Computed values

Q: What does rev-vdW-DF2 give for substitutional Ga on the Si site (Ga_Si) in Ge₅Si (P31m) (substituted fraction x = 1/6) (remark: doubtful)?
A: The substitution energy is -0.10 eV.